{"compound": "LiTbSe₂", "space_group": "R3̄m", "method": "HSE06", "calculated band gap Eg [eV]": 2.00}
{"compound": "γ-trigermanium tetranitride", "system": "substitutional W on the Ge site (6-fold site), 1 in 24", "method": "PBEsol", "remark": "doubtful", "total magnetization of the cell [Bohr magnetons]": 0.148, "largest atomic spin magnetic moment [Bohr magnetons]": 0.069}
{"compound": "ordered Hg₀.₆Zn₀.₄Te", "space_group": "R3m", "method": "Stillinger-Weber (force field)", "wavenumber of the lowest-lying optical phonon at the Brillouin zone centre (negative if imaginary) [cm⁻¹]": 21.92}
{"compound": "alpha-NiMoO4", "space_group": "C2/m", "system": "Ga substituting for Ni (site 1 of 2), 1 in 4", "method": "r2SCAN", "substitution energy E_sub [eV]": -0.57}